Simulation summary

r²SCAN gives SrRh2As2 (No. 129) an ε2^inter(3 eV) of 6.9 and an ε2^inter(5 eV) of 7.3.
r²SCAN gives NiS2 (Pnnm) a ΔE to next VB (same spin) of 0.17 eV.
r²SCAN gives ZnBe3O4 (I-42m) a shear elastic modulus of 115 GPa, a modulus of elasticity of 289 GPa, a Poisson's ratio (μ) of 0.26, a D_calc of 4.10 g/cm³, a bulk modulus −V(∂P/∂V) of 202 GPa and a universal elastic anisotropy index of 0.76.
r²SCAN gives Pd3AuGa4 (No. 146) a real relative permittivity (n² − k²) at 633 nm of 1.2 and an imaginary permittivity ε″ at 633 nm of 33.